First-principles data

Sc4SnGe2O12 (space group P-1), temperature: 300, grain: 20
functional: Boltzmann equation in PET-MAD, on a structure that the potential relaxed and DFT didn't
mean LTC in 20 nm grains at room temperature from Boltzmann transport calculations using a machine-learned force field: 2.23 W/(m K)